DFT results

Sn₃S₄Se₂, 2D slab, +1.5% in-plane biaxial strain
functional: PET-OMat-S (machine-learned potential)
strain energy: 4.347 meV/atom
mean in-plane stress (σxx + σyy)/2 (negative in compression): 1.103 N/m

zinc-blende GaBi, uniaxial strain ε = +0.8% along [001]
functional: PBEsol+D3(BJ)
strain energy: 0.219 meV/atom
longitudinal stress in uniaxial tension (+) or compression (−): 0.310 GPa